r2SCAN gives an O atom (bonded to 2 Ga and 2 Zn; 2.75 Å from the defect) at interstitial H (charge -1; as H on metal; nearest metals Zn at 1.7 Å, Zn at 1.8 Å, Ga at 3.0 Å, Ga at 3.0 Å and Zn at 3.2 Å) in InGaZnO4 with an amorphous structure (remark: such values missed their lab check; a learned potential made the glass; usually not the lowest form at this charge) an electric quadrupole coupling constant C_Q of the O-17 nucleus of 1.85 MHz and a quadrupole asymmetry parameter η of 0.76.